LDA predicts that Pt2AgSe4 in I41/amd has a near-Fermi-level density of states (DOS, window half-width ≈ 0.4 eV) of 0.438 states/eV per atom. PBEsol gives a K substitutional on Ba (K(Ba)) (10-fold site) in Ba3O5V in I4/mcm (1 in every 12 substituted) a near-Fermi-level density of states (DOS, window half-width ≈ 0.4 eV) of 0.333 states/eV per atom, a spin polarization near the Fermi level of 76.10 %, a total magnetic moment per cell of 2.999 μB and a maximum spin magnetic moment on a single atom of 0.505 μB. SOGGA gives La3Ni4InGa in Cm (remark: doubtful: the average over energy may be far from the value at the Fermi level itself, and can even change the other way) a near-Fermi-level density of states (DOS, window half-width ≈ 0.4 eV) of 0.788 states/eV per atom. HISS gives a Be substitutional on Pt (BePt) in A15 Nb3Pt in Pm-3n (1 in every 8 substituted) a near-Fermi-level density of states (DOS, window half-width ≈ 0.4 eV) of 0.645 states/eV per atom. PBEsol gives a Ga substitutional on Hg (GaHg) in Ba2Hg in I4/mmm (1 in every 9 substituted) a near-Fermi-level density of states (DOS, window half-width ≈ 0.4 eV) of 0.924 states/eV per atom. PBEsol gives MoRh2Al in P4/mmm a near-Fermi-level density of states (DOS, window half-width ≈ 0.4 eV) of 0.453 states/eV per atom. PBEsol gives a neutral Ag-site vacancy (VAg) (9-fold site) in Ag4Al7Ca3 in P-1 (periodic cell with 28 atoms) a near-Fermi-level density of states (DOS, window half-width ≈ 0.4 eV) of 0.389 states/eV per atom. PBEsol gives Cd substituting for Al in LiMoOsAl in F-43m (1 in 8) a near-Fermi-level density of states (DOS, window half-width ≈ 0.4 eV) of 0.326 states/eV per atom. HSE06 gives Mo substituting for Au in Au3Cu in Pm-3m (1 in 24) a near-Fermi-level density of states (DOS, window half-width ≈ 0.4 eV) of 0.241 states/eV per atom, a spin polarization near the Fermi level of -10.16 %, a total magnetic moment per cell of 3.582 μB and a maximum spin magnetic moment on a single atom of 2.759 μB. r2SCAN gives a neutral Ga-site vacancy (VGa) in Co2Ga2Sr in I4/mmm (periodic cell with 25 atoms) a near-Fermi-level density of states (DOS, window half-width ≈ 0.4 eV) of 0.631 states/eV per atom, a spin polarization near the Fermi level of -25.61 %, a total magnetic moment per cell of 12.61 μB and a maximum spin magnetic moment on a single atom of 1.706 μB. r2SCAN gives a neutral Zn vacancy in TiNbZn2 in P4/mmm (32-atom cell) a near-Fermi-level density of states (DOS, window half-width ≈ 0.4 eV) of 0.710 states/eV per atom. r2SCAN gives Nb2Pd9V in P4/mmm (remark: doubtful) a near-Fermi-level density of states (DOS, window half-width ≈ 0.4 eV) of 0.647 states/eV per atom.